formula; symmetry; case; method; remark; result
BaCu2O2; I41/amd, no. 141; selenium replacing oxygen (Se_{O}), substituted fraction x = 1/12; r2SCAN0; -; "calculated largest gap near E_F 3.480 eV; calculated E_LUMO − E_HOMO 3.480 eV"
YAlSi; I41md; (110) surface, 5.7 Å film; r2SCAN; -; "mean nearest-neighbour distance 2.592 Å; separation of the film's two opposite outermost atomic planes 4.320 Å; separation of the closest pair of atoms 2.381 Å"
TaNbN; P-3m1; neutral Nb interstitial, 24-atom cell; r2SCAN; -; max. displacement of host atoms 0.268 Å
Ti3TaRu2; P4/mmm; Mo substituting for Ta, 1 in 4; OFR2; -; mean density of states in a window of roughly ±0.4 eV centred on E_F 0.664 states/eV per atom
Ga5Al2Sb7; I-4m2, no. 119; tellurium replacing antimony (Te_{Sb}) (site 4 of 4), substituted fraction x = 1/14; PBEsol; doubtful; substitution energy 0.3 eV
Hf4SSe5Te2; P3m1, no. 156; -; rev-vdW-DF2; -; mean density of states in a window of roughly ±0.4 eV centred on E_F 0.232 states/eV per atom
WRhPt; I4mm, no. 107; -; PBEsol; -; lowest optical phonon frequency at Γ (imaginary shown as negative) 113.6 cm-1
SrCaAl4O8; Imm2; neutral O vacancy (site 2 of 3), 42-atom cell, from the pure elements; r2SCAN+D3(BJ); -; E_f 6.4 eV
Ga2BN3; Imm2, no. 44; -; WC; -; "calculated largest gap near E_F 2.840 eV; calculated E_LUMO − E_HOMO 2.840 eV"
L12 NbRu3; Pm-3m, no. 221; aluminum replacing ruthenium (Al_{Ru}), substituted fraction x = 1/24; MS-B86bl; doubtful: it includes the strain energy of another functional's geometry; substitution energy -1.0 eV
IrSnSe4; C2/m, no. 12; 2D slab, 2L; r2SCAN+D3(BJ)-ATM; -; cleavage energy E_cl 0.3 J/m^2
Au2Cu3Al2; -; (001)-oriented slab, ca. 13 Å thick, in the ordered crystal's own setting, outermost Al sites occupied by Ga; r2SCAN; -; WF 4.4 eV